[LC-ωPBE-D3(BJ)/SMD//B3LYP-D4] Si–Si bond scission by aqueous HF2⁻ in Si(OH)3-Si(SiH3)(GeH3)2 (SiGe cluster model), associative pathway, 3 additional explicit waters, etchant concentration 1 mol/L (remark: this method missed its lab check): Gibbs energy of the reactant complex relative to the separated reactants (25 °C) = 8.0 kJ/mol, Gibbs energy of the first transition state relative to the separated reactants (Si-F forms, 25 °C) = 59.3 kJ/mol, Gibbs energy of the first intermediate relative to the separated reactants (adduct, 25 °C) = 33.0 kJ/mol, Gibbs energy of the second transition state relative to the separated reactants (Si-Si breaks, 25 °C) = 56.7 kJ/mol, Gibbs energy of the second intermediate relative to the separated reactants (with the bond broken and a new group on the center, 25 °C) = 32.5 kJ/mol, Gibbs energy of the third transition state relative to the separated reactants (H transfer, 25 °C) = 36.8 kJ/mol